Calculations on the (010) face of AlGaInP3 (Cm) (film thickness 4.0 Å) with MS2 (remark: doubtful: it includes the strain energy of another functional's geometry) yield a surface energy of 0.7 J/m2.